Relaxed structures from a DFT study of interstitial O near the interface of amorphous Al2O3 on amorphous InGaZnO4

They can include metastable forms and reference structures, such as a clean host or a free molecule. Learned potentials proposed many of the starting structures, and made any amorphous part.

A periodic cell (Al52Ga20In20O159Zn20), relaxed in HSE06:
271
Lattice="11 0 0 0 11 0 0 0 25.6374" pbc="T T T"
O 7.57 9.4 0.25
O 0.277 9.918 0.24
Ga 8.299 3.756 0.263
In 2.53 3.857 0.416
O 5.639 7.098 0.55
Zn 6.89 0.173 0.653
Zn 3.54 0.517 0.655
Ga 5.512 5.188 0.8
O 9.11 5.307 0.96
O 5.714 3.105 1.06
In 0.055 6.142 1.07
In 3.59 7.523 1.092
O 1.421 7.735 1.106
In 9.419 9.065 1.067
O 3.715 5.375 1.171
O 3.009 2.17 1.618
O 8.998 2.722 1.635
Zn 10.916 2.913 1.621
O 3.34 9.789 1.581
O 0.321 0.986 1.712
Zn 1.46 9.648 1.839
O 0.882 4.485 2.183
O 5.79 0.266 2.305
Ga 5.788 2.093 2.53
O 9.762 7.549 2.533
O 8.795 10.541 2.519
O 6.21 5.105 2.577
Zn 8.776 5.79 2.837
O 6.92 6.274 2.99
Ga 10.353 0.306 3.1
O 4.373 7.706 3.107
Ga 2.832 2.024 3.424
O 0.421 9.756 3.503
In 4.283 9.893 3.458
Zn 8.804 2.898 3.556
O 1.129 6.745 3.718
O 7.127 2.053 3.802
O 4.593 2.645 3.864
Zn 4.934 4.656 3.994
Ga 1.359 4.894 3.956
Ga 10.812 7.999 3.995
O 2.895 0.349 4.106
In 7.42 10.945 4.206
O 1.634 3.021 4.348
O 9.337 4.58 4.296
Zn 2.949 7.135 4.295
O 10.079 1.487 4.484
In 6.075 7.486 4.521
O 5.984 9.526 4.549
O 3.204 5.189 4.573
Zn 1.622 10.201 5.048
O 2.985 8.855 5.149
O 7.89 7.059 5.368
Ga 5.733 2.448 5.493
O 6.183 4.266 5.487
O 8.789 10.102 5.573
Zn 0.127 2.997 5.663
O 10.704 8.145 5.789
O 0.873 4.93 5.879
O 6.676 0.986 6.018
In 8.283 5.114 5.989
O 4.979 6.859 6.19
In 2.793 4.055 6.382
In 9.788 0.592 6.53
O 4.158 2.351 6.575
O 0.845 10.774 6.742
Zn 0.337 6.55 6.758
In 8.778 8.319 6.781
In 3.832 8.345 6.988
Zn 2.751 0.97 7.118
O 9.75 2.644 7.053
O 1.498 2.559 7.184
O 4.171 10.435 7.331
Zn 5.642 5.428 7.41
O 9.51 6.304 7.475
O 1.762 7.723 7.651
In 6.377 10.872 7.712
O 7.442 4.478 7.784
O 7.088 8.895 7.919
Ga 0.831 9.331 7.915
O 3.992 4.516 8.011
O 8.46 0.462 8.203
In 8.082 2.592 8.506
Ga 4.412 2.747 8.559
O 10.132 9.044 8.619
O 6.082 1.932 8.676
In 0.245 3.047 8.81
Zn 8.588 5.519 9.046
O 3.322 1.214 9.12
O 4.197 8.377 9.078
Ga 3.886 10.271 9.226
O 5.91 6.143 9.299
O 1.967 9.804 9.358
O 10.952 1.121 9.549
Zn 2.258 7.648 9.63
O 9.437 3.796 9.653
In 6.284 8.171 9.692
O 5.671 10.45 9.854
O 1.662 3.918 10.023
Zn 1.651 0.547 10.136
Ga 9.987 7.917 10.149
In 9.347 10.988 10.06
O 8.335 7.067 10.247
O 4.515 3.454 10.384
Ga 4.698 5.31 10.38
O 0.497 6.963 10.431
Zn 6.11 1.314 10.585
O 8.06 1.545 10.628
O 3.215 6.436 10.781
Ga 2.862 3.035 11.192
O 9.752 9.39 11.306
In 1.199 5.345 11.619
O 2.175 1.427 11.719
In 9.197 2.875 11.739
O 3.381 9.36 11.866
O 5.441 5.942 12.045
Zn 7.542 6.28 11.98
Ga 4.223 7.523 11.999
O 5.894 8.491 11.956
O 5.224 1.243 12.267
O 10.949 3.711 12.267
O 8.108 4.528 12.409
Zn 4.999 10.347 12.386
O 2.837 4.266 12.524
O 10.127 1.092 12.777
Ga 0.95 1.268 13.067
Ga 9.796 8.938 13.107
O 8.297 7.765 13.213
Ga 2.285 9.112 13.348
Zn 4.351 4.901 13.441
O 0.54 8.277 13.439
O 3.26 7.351 13.528
Ga 5.931 2.046 13.717
O 0.607 5.615 13.666
O 7.781 2.187 13.796
Ga 6.687 8.441 13.769
O 1.533 10.749 13.927
O 5.874 3.85 14.044
Al 0.066 4 14.053
Al 7.759 4.056 14.069
O 6.242 10.187 14.071
O 1.013 2.537 14.341
O 9.488 9.938 14.596
Al 0.651 6.984 14.672
In 9.302 1.064 14.784
O 9.452 3.813 14.843
O 7.48 5.574 15.045
O 3.108 9.224 15.121
O 5.746 7.597 15.216
Al 3.647 7.5 15.336
O 5.319 1.445 15.392
O 4.13 5.693 15.357
O 10.2 7.233 15.62
Al 1.947 10.431 15.667
Al 6.183 10.923 15.674
O 3.079 3.399 15.847
Al 5.835 5.667 15.816
O 1.978 6.77 15.766
Al 1.412 2.52 16.09
O 0.675 4.26 16.126
Al 2.458 5.044 16.096
Al 8.637 6.488 16.071
Al 9.827 8.97 16.055
O 7.824 0.303 16.216
O 2.247 0.994 16.316
Al 4.597 2.754 16.426
O 8.187 8.246 16.364
O 0.464 9.655 16.377
O 10.533 1.864 16.451
Al 9.835 3.567 16.659
O 5.75 4.09 16.784
O 5.53 9.739 16.792
Al 6.507 8.204 16.922
O 8.082 2.793 17.231
O 8.936 5.13 17.198
O 3.969 7.653 17.292
O 6.669 6.377 17.351
Al 7.293 4.306 17.61
O 2.725 10.15 17.692
Al 7.899 1.14 17.767
Al 4.188 9.3 17.839
O 4.291 1.921 17.934
O 2.529 5.201 17.866
Al 2.63 1.041 18.145
O 1.536 2.564 18.065
Al 0.982 9.565 18.085
Al 2.735 6.867 18.327
O 10.319 3.499 18.495
O 6.487 0.516 18.639
Al 10.886 1.777 18.637
Al 1.144 4.296 18.616
O 1.375 7.934 18.567
O 10.192 9.077 18.564
O 9.324 0.799 18.744
O 6.728 8.475 18.704
O 0.866 0.189 18.826
O 0.114 5.737 18.884
Al 7.203 6.768 19.134
Al 9.457 5.037 19.198
O 7.466 4.723 19.318
O 8.939 6.82 19.323
Al 10.694 7.424 19.276
Al 5.117 1.484 19.461
O 4.546 9.326 19.622
Al 9.482 10.291 19.644
Al 6.378 9.942 19.78
O 3.336 0.862 19.88
O 3.466 6.723 19.934
O 1.866 4.228 20.328
O 5.954 6.364 20.337
O 0.442 1.894 20.437
O 5.996 2.77 20.433
O 7.993 10.149 20.489
Al 0.969 0.179 20.708
Al 4.848 7.739 20.727
Al 6.158 4.594 20.754
O 2.057 9.732 20.837
O 5.565 0.323 20.866
O 9.765 4.698 20.929
Al 3.744 10.44 20.927
Al 2.951 5.451 21.031
O 0.105 7.455 21.004
O 10.436 10.358 21.078
O 6.205 8.757 21.435
Al 1.299 2.978 21.453
O 4.378 4.534 21.59
Al 6.601 1.618 21.785
Al 0.062 5.755 21.797
Al 1.668 8.147 21.763
O 3.619 8.216 21.997
O 1.832 6.254 22.134
Al 7.603 9.58 22.112
O 8.264 2.293 22.217
O 7.203 4.813 22.26
Al 8.874 4.13 22.351
O 0.997 0.45 22.518
O 2.691 2.428 22.47
O 0.422 3.94 22.608
O 3.853 10.894 22.734
Al 4.15 3.333 22.867
Al 10.611 10.222 22.859
O 6.995 0.063 22.98
O 9.066 9.045 22.975
O 5.603 2.342 23.086
O 9.824 5.909 23.103
Al 2.466 0.831 23.285
O 0.778 8.851 23.262
O 5.045 6.386 23.542
Al 4.157 7.855 23.62
Al 6.607 5.731 23.651
Al 5.35 10.759 23.68
Al 8.684 1.676 23.844
Al 9.307 7.438 23.757
O 9.993 0.508 24.166
O 9.288 3.502 24.163
O 7.602 7.123 24.169
O 5.393 9.065 24.206
Al 0.062 3.936 24.294
O 4.062 3.439 24.631
O 2.851 8.045 24.752
O 2.126 0.553 24.949
Al 5.692 2.523 24.961
O 6.706 4.567 25.039
Al 1.073 8.422 24.997
O 5.175 0.722 25.168
O 7.492 1.894 25.152
O 1.028 5.109 25.15
O 10.294 7.679 25.215
Al 6.566 8.158 25.182
O 0.539 2.584 25.332
Al 0.418 0.748 25.491

A periodic cell (Al52Ga20In20O159Zn20, charge -1, net moment 1 μB), relaxed in HSE06:
271
Lattice="11 0 0 0 11 0 0 0 25.6374" pbc="T T T"
O 5.302 6.962 0.047
Ga 8.249 3.746 0.214
O 0.222 9.909 0.2
In 2.482 3.877 0.452
Zn 6.896 0.318 0.65
Zn 3.518 0.54 0.647
Ga 5.491 5.223 0.905
O 8.947 5.35 0.862
In 9.318 9.063 1.023
O 5.775 3.232 1.108
In 10.934 6.114 1.14
In 3.458 7.458 1.055
O 1.339 7.715 1.097
O 3.684 5.319 1.349
O 7.301 8.119 1.341
O 3.018 2.19 1.635
O 8.992 2.756 1.608
Zn 10.904 2.881 1.621
O 3.29 9.81 1.559
O 0.31 0.96 1.692
Zn 1.41 9.66 1.784
O 0.837 4.461 2.195
Zn 8.052 6.404 2.201
O 5.776 0.306 2.283
O 8.746 10.57 2.442
Ga 5.751 2.128 2.522
O 9.731 7.496 2.474
O 6.288 5.648 2.633
O 4.319 7.722 2.999
Ga 10.32 0.267 3.063
Ga 2.805 2.051 3.442
In 4.238 9.907 3.421
Zn 8.805 2.94 3.511
O 0.384 9.713 3.464
O 1.115 6.725 3.678
O 7.12 2.086 3.756
O 4.573 2.699 3.845
Zn 4.99 4.724 3.865
Ga 10.77 7.943 3.93
Ga 1.349 4.886 3.965
O 2.878 0.369 4.117
In 7.366 10.944 4.116
Zn 2.93 7.111 4.255
In 6.007 7.408 4.269
O 1.62 3.037 4.39
O 5.964 9.464 4.443
O 10.06 1.398 4.461
O 3.235 5.188 4.525
O 9.592 4.258 4.597
O 7.87 6.947 4.965
Zn 1.587 10.182 5.008
O 2.971 8.841 5.083
Ga 5.725 2.467 5.448
O 6.195 4.275 5.395
O 8.707 10.077 5.493
Zn 10.968 3.146 5.625
O 10.615 8.127 5.712
O 6.626 0.963 5.934
O 0.95 5.009 5.926
In 8.237 5.067 5.869
O 5.046 6.884 6.094
In 9.785 0.544 6.444
In 2.796 4.05 6.359
In 8.637 8.248 6.541
O 4.182 2.36 6.562
Zn 0.284 6.596 6.736
O 0.826 10.746 6.714
In 3.866 8.349 6.905
Zn 2.743 0.997 7.09
O 9.795 2.544 7.12
O 1.512 2.563 7.172
O 9.375 6.358 7.347
O 4.156 10.444 7.267
Zn 5.643 5.444 7.353
O 1.743 7.759 7.613
In 6.391 10.853 7.636
O 7.425 4.449 7.707
O 7.049 8.838 7.791
Ga 0.839 9.363 7.945
O 4.022 4.525 7.979
O 8.451 0.414 8.13
In 8.102 2.573 8.465
Ga 4.443 2.753 8.538
O 6.106 1.913 8.656
O 10.158 9.092 8.676
In 0.263 3.014 8.799
Zn 8.536 5.528 8.966
O 4.207 8.372 8.998
O 3.354 1.209 9.116
Ga 3.905 10.277 9.159
O 5.939 6.144 9.259
O 2.002 9.82 9.366
O 10.989 1.127 9.641
O 9.425 3.812 9.608
Zn 2.288 7.645 9.573
In 6.297 8.175 9.635
O 5.711 10.411 9.764
In 9.39 10.916 9.95
O 1.694 3.914 9.995
Zn 1.7 0.543 10.2
O 8.347 7.062 10.216
Ga 10 7.916 10.158
O 4.54 3.467 10.357
Ga 4.729 5.322 10.361
O 0.519 6.96 10.393
Zn 6.161 1.25 10.553
O 8.113 1.478 10.587
O 3.25 6.466 10.754
Ga 2.891 3.048 11.174
O 9.764 9.384 11.321
In 1.241 5.362 11.578
In 9.209 2.839 11.687
O 2.22 1.454 11.771
O 5.902 8.511 11.939
O 3.385 9.377 11.899
O 5.472 5.952 12.019
Zn 7.564 6.262 11.961
Ga 4.243 7.541 11.997
O 5.288 1.233 12.246
O 10.964 3.716 12.159
O 8.155 4.51 12.402
Zn 4.998 10.352 12.431
O 2.873 4.303 12.488
O 10.18 1.172 12.865
Ga 1.008 1.307 13.147
Ga 9.808 8.922 13.112
O 8.303 7.751 13.199
O 0.563 8.267 13.447
Ga 2.295 9.119 13.383
Zn 4.363 4.938 13.454
O 3.304 7.337 13.535
O 0.602 5.599 13.645
Ga 5.947 2.058 13.716
O 7.797 2.196 13.83
Ga 6.696 8.433 13.764
Al 0.02 3.988 13.906
O 5.889 3.863 14.01
O 1.551 10.767 13.981
Al 7.784 4.058 14.067
O 6.254 10.184 14.07
O 1.069 2.66 14.367
O 9.505 9.923 14.597
Al 0.664 6.956 14.668
In 9.309 1.054 14.82
O 9.507 3.86 14.841
O 7.489 5.569 15.042
O 3.112 9.212 15.134
O 5.763 7.6 15.217
O 5.321 1.449 15.39
O 4.16 5.694 15.392
Al 3.667 7.496 15.36
O 10.209 7.211 15.609
O 1.997 6.748 15.747
Al 1.969 10.423 15.738
Al 6.19 10.924 15.674
Al 5.861 5.659 15.844
O 3.094 3.418 15.917
Al 1.42 2.545 16.142
Al 8.645 6.472 16.081
Al 9.845 8.95 16.051
O 7.831 0.278 16.224
Al 2.512 5.071 16.192
O 2.25 1.012 16.336
O 10.556 1.878 16.419
O 0.729 4.275 16.428
O 8.205 8.233 16.367
O 0.468 9.631 16.412
Al 4.6 2.729 16.472
Al 9.863 3.568 16.681
O 5.77 4.066 16.794
O 5.533 9.741 16.776
Al 6.517 8.214 16.929
O 8.098 2.755 17.198
O 8.927 5.108 17.196
O 3.994 7.667 17.332
O 6.676 6.38 17.358
Al 7.316 4.253 17.623
O 2.714 10.136 17.664
Al 7.896 1.117 17.783
Al 4.211 9.329 17.867
O 4.282 1.883 17.971
O 2.616 5.255 17.957
O 1.536 2.538 18.134
Al 0.993 9.536 18.132
Al 2.617 1.024 18.197
O 10.275 3.463 18.53
Al 1.123 4.324 18.507
Al 2.845 6.902 18.476
O 1.417 7.906 18.618
O 10.212 9.047 18.602
O 6.486 0.517 18.654
O 9.333 0.768 18.738
Al 10.885 1.774 18.701
O 6.758 8.491 18.698
O 0.869 0.182 18.844
O 0.077 5.727 18.851
Al 7.2 6.795 19.13
Al 9.443 5.01 19.23
O 7.494 4.651 19.324
O 8.928 6.798 19.344
Al 10.697 7.394 19.29
Al 5.094 1.426 19.508
O 4.564 9.441 19.593
Al 9.463 10.263 19.656
Al 6.343 9.911 19.813
O 3.32 0.816 19.944
O 3.523 6.752 20.113
O 1.803 4.263 20.323
O 6.005 6.313 20.334
O 5.96 2.769 20.435
O 0.407 1.877 20.488
O 7.977 10.133 20.503
Al 0.957 0.168 20.727
Al 6.18 4.56 20.743
O 1.982 9.693 20.798
O 5.616 0.332 20.923
O 9.765 4.686 20.961
O 0.101 7.418 21.015
Al 3.705 10.298 20.979
Al 2.911 5.422 21.07
O 10.406 10.37 21.09
Al 4.958 7.487 21.201
Al 1.264 3.008 21.445
O 6.221 8.756 21.489
O 4.342 4.502 21.608
Al 6.582 1.649 21.781
Al 0.056 5.752 21.832
Al 1.649 8.148 21.778
O 3.597 8.454 22.057
Al 7.599 9.62 22.145
O 8.228 2.339 22.204
O 1.842 6.281 22.188
O 7.16 4.841 22.283
Al 8.832 4.187 22.383
O 0.996 0.394 22.538
O 2.636 2.426 22.477
O 0.457 3.99 22.639
O 3.868 10.949 22.77
Al 4.1 3.303 22.862
Al 10.586 10.208 22.862
O 7.042 0.125 23.042
O 5.09 6.677 22.951
O 9.055 9.047 22.977
O 5.572 2.356 23.098
O 9.764 5.915 23.102
Al 2.45 0.83 23.29
O 0.73 8.826 23.26
Al 6.495 5.835 23.611
Al 4.155 8.008 23.693
Al 5.36 10.862 23.73
Al 8.623 1.656 23.802
Al 9.232 7.436 23.763
O 9.965 0.533 24.145
O 9.278 3.512 24.149
O 7.52 7.179 24.183
Al 0.043 3.94 24.309
O 5.369 9.177 24.332
O 4.011 3.515 24.627
O 2.773 8.017 24.739
O 2.104 0.563 24.956
Al 5.674 2.674 24.954
O 6.556 4.6 24.962
Al 0.984 8.384 24.986
O 7.469 1.998 25.142
O 5.162 0.856 25.206
O 0.96 5.127 25.206
O 10.224 7.662 25.216
O 0.532 2.585 25.333
Al 6.563 8.209 25.334
Al 0.386 0.741 25.463
O 7.661 9.721 25.512

A periodic cell (Al52Ga20In20O159Zn20, charge -2), relaxed in HSE06:
271
Lattice="11 0 0 0 11 0 0 0 25.6374" pbc="T T T"
O 5.283 6.939 0.093
Ga 8.252 3.673 0.206
O 0.198 9.905 0.224
In 2.468 3.833 0.477
Zn 6.876 0.254 0.654
Zn 3.494 0.537 0.661
O 9.014 5.256 0.811
Ga 5.462 5.167 0.921
O 5.721 3.165 1.101
In 10.961 6.099 1.099
In 3.413 7.409 1.087
O 1.332 7.716 1.119
In 9.184 9.005 1.103
O 3.656 5.281 1.366
O 8.981 2.697 1.617
O 3.259 9.848 1.596
O 0.294 0.948 1.732
O 2.997 2.163 1.682
Zn 10.894 2.877 1.674
O 7.231 7.923 1.67
Zn 1.383 9.665 1.793
O 0.83 4.477 2.22
Zn 8.14 6.241 2.172
O 5.767 0.257 2.34
Ga 5.697 2.097 2.531
O 9.829 7.426 2.456
O 8.753 10.52 2.548
O 6.279 5.479 2.626
O 4.282 7.739 2.977
Ga 10.339 0.231 3.119
Ga 2.781 2.038 3.495
Zn 8.776 2.903 3.511
O 0.438 9.705 3.517
In 4.189 9.911 3.453
O 7.084 2.08 3.744
In 6.224 7.484 3.705
O 1.291 6.765 3.755
O 4.554 2.675 3.877
Zn 5.004 4.754 3.941
Ga 10.867 7.896 3.898
Ga 1.393 4.915 3.979
In 7.336 10.961 4.143
O 2.874 0.381 4.232
O 1.582 3.045 4.394
O 10.059 1.394 4.492
Zn 3.118 7.088 4.499
O 5.928 9.432 4.548
O 9.539 4.245 4.577
O 3.243 5.135 4.608
O 7.916 6.932 4.756
Zn 1.635 10.083 5.1
O 3.126 8.871 5.199
Ga 5.723 2.464 5.448
O 6.203 4.248 5.416
O 8.682 10.124 5.523
Zn 10.927 3.167 5.592
O 10.565 8.099 5.654
In 8.175 5.097 5.805
O 5.205 6.803 5.794
O 0.894 4.993 5.942
O 6.702 1.028 5.964
In 8.549 8.231 6.339
In 2.761 4.076 6.429
In 9.834 0.535 6.474
O 4.216 2.418 6.601
In 4.755 8.623 6.572
Zn 0.163 6.573 6.74
O 0.823 10.705 6.759
Zn 2.801 1.02 7.059
O 9.852 2.541 7.15
O 1.557 2.55 7.22
Zn 5.623 5.443 7.226
O 4.345 10.598 7.207
O 9.212 6.418 7.29
O 6.87 8.843 7.571
O 7.424 4.424 7.674
O 1.463 7.648 7.707
In 6.491 10.985 7.705
O 4.045 4.572 8.02
Ga 0.834 9.329 8.013
O 8.514 0.439 8.182
In 8.146 2.612 8.467
Ga 4.468 2.766 8.558
O 6.15 1.949 8.725
O 4.297 8.364 8.718
In 0.277 3.028 8.816
O 10.159 9.186 8.813
Zn 8.419 5.587 8.938
Ga 3.947 10.232 9.032
O 3.417 1.202 9.1
O 6.014 6.146 9.186
Zn 2.468 7.495 9.301
O 2.098 9.833 9.325
O 9.421 3.862 9.623
In 6.313 8.186 9.573
O 0.051 1.173 9.736
O 5.751 10.367 9.753
O 1.686 3.969 10.004
In 9.465 10.943 10.029
Zn 1.8 0.551 10.183
O 8.31 7.141 10.212
Ga 10.011 7.945 10.227
Ga 4.774 5.341 10.288
O 4.538 3.49 10.372
O 0.484 6.952 10.473
Zn 6.191 1.23 10.589
O 8.139 1.476 10.63
O 3.34 6.531 10.665
Ga 2.877 3.111 11.184
O 9.759 9.397 11.416
In 1.181 5.392 11.608
In 9.22 2.872 11.685
O 2.243 1.498 11.779
O 3.392 9.378 11.928
O 5.498 5.953 11.973
Zn 7.563 6.287 11.963
Ga 4.254 7.557 11.982
O 5.908 8.52 11.974
O 10.977 3.708 12.195
O 5.304 1.225 12.268
O 8.174 4.536 12.428
O 2.852 4.383 12.484
Zn 4.995 10.349 12.464
O 10.184 1.181 12.893
Ga 1.017 1.316 13.143
Ga 9.807 8.916 13.184
O 8.304 7.738 13.252
Zn 4.374 4.985 13.429
Ga 2.291 9.104 13.39
O 3.335 7.306 13.531
O 0.567 8.262 13.509
Ga 5.944 2.07 13.735
O 0.566 5.599 13.697
Ga 6.69 8.431 13.785
O 7.79 2.206 13.862
Al 0.019 3.978 13.944
O 5.881 3.881 14.011
O 1.567 10.77 13.979
Al 7.789 4.064 14.084
O 6.258 10.182 14.102
O 1.075 2.652 14.39
Al 0.653 6.951 14.723
O 9.507 9.919 14.667
In 9.31 1.055 14.838
O 9.504 3.846 14.875
O 7.492 5.56 15.075
O 3.113 9.195 15.137
O 5.758 7.59 15.242
O 5.318 1.449 15.405
O 4.162 5.681 15.413
Al 3.677 7.483 15.364
O 10.211 7.211 15.681
Al 1.975 10.418 15.735
Al 6.191 10.924 15.7
O 2.01 6.74 15.766
O 3.092 3.41 15.943
Al 5.86 5.642 15.863
Al 8.639 6.47 16.12
Al 9.844 8.95 16.134
O 7.827 0.289 16.249
Al 1.42 2.536 16.165
Al 2.519 5.064 16.213
O 2.251 1.002 16.351
O 10.556 1.871 16.449
O 8.192 8.226 16.402
O 0.488 9.625 16.425
Al 4.598 2.72 16.492
O 0.73 4.268 16.453
Al 9.858 3.559 16.713
O 5.771 4.052 16.813
O 5.535 9.737 16.799
Al 6.504 8.2 16.956
O 8.098 2.754 17.24
O 8.925 5.101 17.229
O 6.671 6.363 17.385
O 4.002 7.66 17.358
Al 7.31 4.253 17.655
O 2.726 10.13 17.68
Al 7.895 1.113 17.812
Al 4.218 9.321 17.895
O 4.282 1.869 17.986
O 2.617 5.25 17.979
Al 1.01 9.528 18.139
Al 2.618 1.011 18.213
O 1.537 2.525 18.151
Al 1.123 4.314 18.529
Al 2.851 6.897 18.503
O 10.278 3.454 18.558
O 1.417 7.9 18.631
O 10.201 9.037 18.579
O 6.487 0.51 18.679
Al 10.886 1.761 18.72
O 6.748 8.476 18.726
O 9.335 0.751 18.758
O 0.874 0.166 18.858
O 0.076 5.719 18.869
Al 7.194 6.78 19.164
Al 9.443 5.006 19.256
Al 10.701 7.386 19.308
O 7.487 4.655 19.356
O 8.927 6.796 19.366
Al 5.09 1.42 19.526
O 4.563 9.437 19.617
Al 9.46 10.243 19.67
Al 6.34 9.896 19.844
O 3.313 0.812 19.962
O 3.513 6.746 20.143
O 1.802 4.243 20.337
O 5.998 6.309 20.371
O 0.407 1.857 20.503
O 5.946 2.766 20.455
O 7.976 10.114 20.528
Al 0.969 0.146 20.742
Al 6.167 4.557 20.793
O 2.006 9.675 20.822
O 5.6 0.322 20.935
O 9.755 4.684 20.986
O 0.112 7.412 21.029
Al 3.721 10.302 21.006
Al 2.896 5.411 21.091
O 10.42 10.338 21.093
Al 4.956 7.469 21.265
Al 1.257 2.992 21.462
O 6.211 8.753 21.524
O 4.33 4.5 21.631
Al 6.559 1.636 21.805
Al 1.666 8.136 21.818
Al 0.04 5.753 21.868
O 3.599 8.419 22.12
O 8.208 2.321 22.203
O 1.83 6.26 22.214
Al 7.598 9.607 22.18
O 7.155 4.845 22.328
Al 8.82 4.169 22.407
O 1.004 0.374 22.543
O 2.632 2.409 22.487
O 0.447 3.973 22.654
O 3.881 10.933 22.801
Al 4.087 3.298 22.885
Al 10.585 10.188 22.876
O 7.028 0.124 23.048
O 5.11 6.658 22.996
O 9.054 9.016 22.98
O 5.562 2.363 23.111
O 9.746 5.917 23.127
Al 2.452 0.813 23.308
O 0.732 8.819 23.282
Al 6.51 5.838 23.688
Al 8.594 1.603 23.793
Al 9.21 7.43 23.818
Al 4.175 7.975 23.77
Al 5.365 10.8 23.784
O 9.964 0.518 24.129
O 9.274 3.475 24.139
Al 0.034 3.905 24.325
O 7.524 7.161 24.322
O 5.368 9.143 24.418
O 3.99 3.49 24.645
O 2.757 7.999 24.769
O 2.083 0.568 24.97
Al 5.658 2.64 24.964
O 6.548 4.568 24.997
Al 0.964 8.4 25.02
O 7.456 1.974 25.137
O 5.147 0.833 25.226
O 0.982 5.09 25.193
O 10.221 7.654 25.247
O 0.503 2.565 25.374
Al 0.359 0.719 25.495
Al 6.588 8.205 25.541
O 7.644 9.698 25.546
